First-principles data

We ran GGA-PBEsol on substitutional boron on the hafnium site in monoclinic hafnium oxide in P2₁/c, no. 14 (charge state +3, B relaxed off-center, resembling an interstitial–vacancy pair) and found that its distance r(B–O) to the 7th nearest O (counting atoms neighbouring B or its site before relaxation) is 3.21 Å and its B–O stretching force constant for the 7th nearest O among the neighbors of B and of its initial site is -0.7 eV/Å².